Simulation summary

Compound, System, Theory, Remark, Thermochemical onset at 0 K [eV]
the gas-phase dissociative ionization e⁻ + AlMe(NH2)2 → AlMe(NH2) + NH2⁺ + 2 e⁻, -, CCSD(T)//ωB97X-D3(BJ), not checked against measurements, 15.76
electron-induced dipolar dissociation of gaseous SnCl2 into Cl⁻ and SnCl⁺, -, PBE0-D3(BJ)//ωB97X-D3(BJ), not checked against measurements, 7.59
"dissociative electron ionisation of isolated Cd(OH) (products: Cd⁺, OH, 2 e⁻)", -, PBE0-D3(BJ)//ωB97X-D3(BJ), not checked against measurements, 10.13
the gas-phase ion-pair formation e⁻ + RhF(CO)3 → RhF(CO)2⁻ + CO⁺ + e⁻, -, B2GP-PLYP-D3(BJ)//ωB97X-D3(BJ), not checked against measurements, 13.10
gas-phase ion-pair formation e⁻ + SiCl4(NHMe2) → SiCl4⁻ + HNMe2⁺ + e⁻, -, r2SCAN-D4//ωB97X-D3(BJ), not checked against measurements, 7.25
the gas-phase dissociative electron attachment e⁻ + AlH(AsH3) → Al(AsH3) + H⁻, -, PBE0-D3(BJ)//ωB97X-D3(BJ), not checked against measurements; the neutral has a lower form, 2.24
gas-phase dissociative ionization e⁻ + SiH3(tBu) → SiH3 + tBu⁺ + 2 e⁻, -, ωB97M-V//ωB97X-D3(BJ), not checked against measurements, 9.99
gas-phase ion-pair formation e⁻ + Rh(allyl)(CO)2 → Rh(allyl)(CO)⁻ + CO⁺ + e⁻, -, ωB97M-V//ωB97X-D3(BJ), not checked against measurements, 15.21
"dissociative electron ionisation of an isolated SiHClBr molecule giving neutral SiHCl, Br⁺ and 2 outgoing electrons", -, CCSD(T)//ωB97X-D3(BJ), not checked against measurements, 14.25
gas-phase dissociative ionization e⁻ + GeEtCl → GeCl + C2H5⁺ + 2 e⁻, -, ωB97M-V//ωB97X-D3(BJ), not checked against measurements, 10.53
gas-phase ion-pair process e⁻ + SiH3SiH → SiH⁺ + SiH3⁻ + e⁻, -, B2GP-PLYP-D3(BJ)//ωB97X-D3(BJ), not checked against measurements, 9.19
gas-phase dissociative electron attachment e⁻ + TaEtCl4 → TaCl4 + C2H5⁻, -, r2SCAN-D4//ωB97X-D3(BJ), not checked against measurements, 2.55
"dissociative (e,2e) ionization of gas-phase Mo(CO)(PF3) to PF3⁺ and neutral Mo(CO)", -, PBE0-D3(BJ)//ωB97X-D3(BJ), not checked against measurements; a ground state's spin is unsure, 12.74
gas-phase dissociative electron attachment e⁻ + SiPhCl3 → SiCl3⁻ + Ph, -, PBE0-D3(BJ)//ωB97X-D3(BJ), not checked against measurements, 1.42
gas-phase ion-pair formation e⁻ + Zn(NMe2)2 → Zn(NMe2)⁺ + NMe2⁻ + e⁻, -, B2GP-PLYP-D3(BJ)//ωB97X-D3(BJ), not checked against measurements, 9.77
"dissociative electron ionisation of an isolated IrO2Cl molecule giving neutral IrOCl, O⁺ and 2 outgoing electrons", -, B2GP-PLYP-D3(BJ)//ωB97X-D3(BJ), not checked against measurements, 18.71
"dissociative electron ionisation of an isolated TiF3 molecule giving neutral TiF2, F⁺ and 2 outgoing electrons", -, B2GP-PLYP-D3(BJ)//ωB97X-D3(BJ), not checked against measurements, 23.68
gas-phase DEA pathway of SiH(OH)3 with SiH(OH)2⁻ as the ionic fragment and OH as the neutral fragment, -, ωB97M-V//ωB97X-D3(BJ), not checked against measurements, 4.61
gas-phase ion-pair formation e⁻ + ZnCl(acac) → ZnCl⁻ + acac⁺ (rearranged) + e⁻, acac: acetylacetonato, r2SCAN-D4//ωB97X-D3(BJ), not checked against measurements, 10.45
electron-induced dipolar dissociation of gaseous ReF2 into F⁻ and ReF⁺, -, B2GP-PLYP-D3(BJ)//ωB97X-D3(BJ), not checked against measurements, 10.22
gas-phase dissociative ionization e⁻ + GaMe(O2CH) → Ga(O2CH) + CH3⁺ + 2 e⁻, -, ωB97M-V//ωB97X-D3(BJ), not checked against measurements, 10.73
the gas-phase dissociative electron attachment e⁻ + YCl2Br → YCl2 + Br⁻, -, CCSD(T)//ωB97X-D3(BJ), not checked against measurements, 1.38
gas-phase dissociative electron attachment e⁻ + EtCOMe → CH3CH2CO⁻ + CH3, parent molecule: 2-butanone, ωB97M-V//ωB97X-D3(BJ), not checked against measurements, 3.19
the gas-phase dissociative ionization e⁻ + Ge(OH)4 → Ge(OH)3 + OH⁺ + 2 e⁻, -, PBE0-D3(BJ)//ωB97X-D3(BJ), not checked against measurements, 17.24
dissociative electron capture by gaseous Ru(O)H to give RuO⁻ and atomic hydrogen, -, PBE0-D3(BJ)//ωB97X-D3(BJ), not checked against measurements, 1.50
"dissociative (e,2e) ionization of gas-phase SiF2(OH)2 to OH⁺ and neutral SiF2(OH)", -, CCSD(T)//ωB97X-D3(BJ), not checked against measurements, 18.90
gas-phase EI fragmentation InOBr + e⁻ → [InBr]⁺ + O + 2e⁻, -, r2SCAN-D4//ωB97X-D3(BJ), not checked against measurements, 11.58
gas-phase dissociative electron attachment e⁻ + Mo(NtBu)2Me2 → Mo(NtBu)2Me⁻ + CH3, -, B2GP-PLYP-D3(BJ)//ωB97X-D3(BJ), not checked against measurements; a ground state's spin is unsure, 2.03
"dissociative electron ionisation of an isolated YFCl2 molecule giving neutral YCl2, F⁺ and 2 outgoing electrons", -, r2SCAN-D4//ωB97X-D3(BJ), not checked against measurements, 24.31
gas-phase dissociative ionization e⁻ + GeMeF2 → GeF2 + CH3⁺ + 2 e⁻, -, r2SCAN-D4//ωB97X-D3(BJ), not checked against measurements, 11.17
electron attachment to an isolated Hf(SH)2 molecule with dissociation into neutral Hf(SH) and the SH⁻ anion, -, PBE0-D3(BJ)//ωB97X-D3(BJ), not checked against measurements, 1.90
gas-phase dipolar dissociation SiCl3(NSi2H6) + e⁻ → SiCl3⁻ + NSi2H6⁺ (rearranged) + e⁻, -, PBE0-D3(BJ)//ωB97X-D3(BJ), not checked against measurements, 7.81